Calculations on a surface W atom (bonded to 10 W, and to Cl and Si of the adsorbate; 0.1 Å above the adsorbate-free surface's top heavy atom) beside intact adsorbed SiH2Cl2 on pristine tungsten (110) substrate (coverage 0.88 per nm²) with r2SCAN on r2SCAN+rVV10 geometries (remark: at best metastable, as a reacted form is lower) yield an atoms-in-molecules (AIM) charge on W in the ground state of 0.24 e and a net Bader charge of the core-ionized tungsten atom, core-hole charge included of -0.36 e.